DFT results

formula	method	remark	adsorption energy from the free atom (negative if bound) [eV]
single Mg adatom on Si(100)-(2×1), with one OH and one H on each dimer, and every OH on the same side of the row	rev-vdW-DF2	the same calculation in r2SCAN+rVV10 missed its lab check on metal adatoms; the adatom is only metastable, as it can react with the surface	-0.694
single Al atom adsorbed on Pt(111) at a biaxial strain of −1.5%	DFT-PBEsol	the same calculation in r2SCAN+rVV10 missed its lab check on metal adatoms	-5.115
single Mn atom adsorbed on Rh(111) at a biaxial strain of −3%	DFT-PBEsol	the same calculation in r2SCAN+rVV10 missed its lab check on metal adatoms	-3.892
isolated tungsten adatom on a two-layer pseudomorphic tungsten film on the (110) surface of tantalum	r2SCAN+rVV10	this method missed its lab check on metal adatoms; the added element's arrangement is assumed	-6.763
isolated Co adatom on Al(111) with 25% Zr in the top layer	r2SCAN+rVV10	this method missed its lab check on metal adatoms; the adatom is metastable, as it's lower once it enters or rearranges the surface; functionals disagree on its spin; the added element's arrangement is assumed	-3.250
isolated Bi adatom on Cu(110)	r2SCAN+rVV10	this method missed its lab check on metal adatoms	-3.782
a single Ta adatom on Au(111)	r2SCAN+rVV10	this method missed its lab check on metal adatoms; the adatom is metastable, as it's lower once it enters or rearranges the surface	-4.449